Computed values

| compound | symmetry | system | theory | result |
|---|---|---|---|---|
| GeSiO4 | P2 | -0.5% uniaxial strain along [001] | DFT (PBEsol) | calculated Eg 4.2 eV |
| ordered MoSe1.25Te0.75 | #6 | -0.5% biaxial strain in the (001) plane | PBE+D3(BJ) | elastic strain energy 0.640 meV atom⁻¹; mean biaxial stress (tension positive) -0.963 GPa |